Simulation summary

With SevenNet-0 (machine-learned potential), we obtain for Al2Cu2RhPtTi2 in P-4m2 (remark: doubtful: it relaxed to a cell whose proportions differ from the given one's by over 8%) an elastic constant C11 of 194.7 GPa, an elastic constant C12 of 125.3 GPa, an elastic constant C13 of 159.0 GPa, an elastic constant C33 of 181.9 GPa and an elastic constant C44 of 37.76 GPa.
With PBEsol, we obtain for CaGa2SiN4 in I-42m a frequency of the lowest Γ-point optical mode (negative values denote imaginary frequencies) of 191.4 cm^-1, a mean high-frequency relative permittivity of 5.815, a lattice thermal conductivity at 300 K, averaged over x, y and z of 21.21 W/(m K), a lattice contribution to the thermal conductivity normal to the c axis at 300 K of 22.57 W/(m K), a κ_L,c(300 K) of 18.49 W/(m K) and an average κ_L at 300 K (isotopically pure) of 21.57 W/(m K).